DFT results

Formula	Space group	Case	Method	Result
Mo$_{2}$TiB$_{2}$ (2 0 1)	#127	slab: large	BEEF-vdW, on RPBE's structures	BEEF-vdW carbon adsorption energy E$_{ads}$ 1.57 eV; BEEF-vdW oxygen adsorption energy E$_{ads}$ -1.77 eV; BEEF-vdW adsorption energy of C relative to that of O 3.34 eV
TiNi2Pd	P4/mmm	(111) surface, slab: large	BEEF-vdW, on RPBE's structures	BEEF-vdW carbon adsorption energy E$_{ads}$ 2.04 eV; BEEF-vdW oxygen adsorption energy E$_{ads}$ -1.10 eV; BEEF-vdW adsorption energy of C relative to that of O 3.14 eV
Rh$_{4}$Ni$_{8}$GeSb$_{8}$Te$_{7}$ (0001)	#156	slab: large	BEEF-vdW, on RPBE's structures	BEEF-vdW carbon adsorption energy E$_{ads}$ 3.88 eV; ΔE_CH$_{3}$* (BEEF-vdW) 0.23 eV; BEEF-vdW adsorption energy of C relative to that of CH$_{3}$ 3.66 eV
TaNi2Pd	I4/mmm	(112) surface, slab: large	BEEF-vdW, on RPBE's structures	BEEF-vdW carbon adsorption energy E$_{ads}$ 1.94 eV; BEEF-vdW oxygen adsorption energy E$_{ads}$ -1.35 eV; BEEF-vdW adsorption energy of C relative to that of O 3.28 eV
maslovite (PtBiTe)	-	(1 0 0) surface plane	BEEF-vdW, on RPBE's structures	BEEF-vdW carbon adsorption energy E$_{ads}$ 4.29 eV; ΔE_CH$_{3}$* (BEEF-vdW) 0.75 eV; BEEF-vdW adsorption energy of C relative to that of CH$_{3}$ 3.54 eV
TiAl3-type Pt$_{3}$V (1 1 2)	-	slab: large	BEEF-vdW, on RPBE's structures	BEEF-vdW carbon adsorption energy E$_{ads}$ 2.23 eV; BEEF-vdW oxygen adsorption energy E$_{ads}$ -0.73 eV; BEEF-vdW adsorption energy of C relative to that of O 2.96 eV